Calculations on LaSeS in P4/nmm with DFT-r2SCAN yield a Se–Se nearest-neighbor distance of 2.93 Å and a La–S nearest-neighbor distance of 2.95 Å. With DFT-r2SCAN, we obtain for Na3ScSi2O7 in Pnma, #62 a Si–O nearest-neighbor distance of 1.61 Å, a Sc–O nearest-neighbor distance of 2.06 Å and a Na–O nearest-neighbor distance of 2.33 Å. Calculations on A15 Mo3Al in Pm-3n, #223 with DFT-r2SCAN yield a Mo–Mo nearest-neighbor distance of 2.47 Å and a Mo–Al nearest-neighbor distance of 2.76 Å. Calculations on PbSnO3 in Fd-3m with DFT-r2SCAN yield a Sn–O nearest-neighbor distance of 2.06 Å and a Pb–O nearest-neighbor distance of 2.60 Å. Calculations on LuCrB4 in Pbam, #55 with DFT-r2SCAN yield a B–B nearest-neighbor distance of 1.72 Å, a Cr–B nearest-neighbor distance of 2.25 Å and a Lu–B nearest-neighbor distance of 2.57 Å. With DFT-r2SCAN, we obtain for Nb2VCo9 in P4/mmm, #123 a Co–Co nearest-neighbor distance of 2.46 Å, a V–Co nearest-neighbor distance of 2.46 Å and a Nb–Co nearest-neighbor distance of 2.54 Å. Calculations on Ca3HfSi2O9 in P21/c with DFT-r2SCAN yield a Si–O nearest-neighbor distance of 1.60 Å, a Hf–O nearest-neighbor distance of 1.99 Å and a Ca–O nearest-neighbor distance of 2.32 Å. With DFT-r2SCAN, we obtain for Mg2FeRh4Sn in P4/mmm, #123 a Fe–Rh nearest-neighbor distance of 2.64 Å, a Mg–Rh nearest-neighbor distance of 2.64 Å and a Rh–Sn nearest-neighbor distance of 2.70 Å. Calculations on C32H16Cl2N8Sn in P-1, #2 with r2SCAN+rVV10 yield a C–H nearest-neighbor distance of 1.08 Å, a C–N nearest-neighbor distance of 1.33 Å, a C–C nearest-neighbor distance of 1.38 Å, a Sn–N nearest-neighbor distance of 2.05 Å and a Sn–Cl nearest-neighbor distance of 2.47 Å. Calculations on AcNb6Cl18 in R-3, #148 with r2SCAN+rVV10 yield a Nb–Cl nearest-neighbor distance of 2.44 Å and an Ac–Cl nearest-neighbor distance of 2.88 Å. With r2SCAN+rVV10, we obtain for NaBaIF2 in P4mm, #99 a Na–F nearest-neighbor distance of 2.32 Å, a Ba–F nearest-neighbor distance of 2.56 Å and a Na–I nearest-neighbor distance of 3.09 Å. Calculations on Y4SiPSe2 in P2/m, #10 with DFT-r2SCAN yield an Y–P nearest-neighbor distance of 2.82 Å, an Y–Si nearest-neighbor distance of 2.82 Å and an Y–Se nearest-neighbor distance of 2.96 Å. With DFT-r2SCAN, we obtain for La2Rh4BiSb3 in P-4m2 a Rh–Sb nearest-neighbor distance of 2.57 Å, a Rh–Bi nearest-neighbor distance of 2.67 Å and a La–Rh nearest-neighbor distance of 3.44 Å. Calculations on Y2MnAl3 in R-3m with DFT-r2SCAN yield a Mn–Al nearest-neighbor distance of 2.75 Å and an Y–Al nearest-neighbor distance of 3.21 Å. With DFT-r2SCAN, we obtain for Cr3Pd2 in C2/m a Cr–Cr nearest-neighbor distance of 2.57 Å and a Cr–Pd nearest-neighbor distance of 2.63 Å. With DFT-r2SCAN, we obtain for YNiAg in Cmcm, #63 a Ni–Ni nearest-neighbor distance of 2.32 Å, a Ni–Ag nearest-neighbor distance of 2.75 Å and an Y–Ni nearest-neighbor distance of 2.82 Å.